Computed values

| compound | symmetry | theory | formation energy from the elements [eV/atom] |
|---|---|---|---|
| tetragonal KAlH2F2 | P4/mmm | r²SCAN+rVV10 | -1.93 |
| rhombohedral Li2Sn2Te3 | R-3m | r²SCAN | -0.62 |
| ZrNbSi | Pnma | r²SCAN | -0.81 |
| LiNi2P2 | I4/mmm | PBEsol | -0.67 |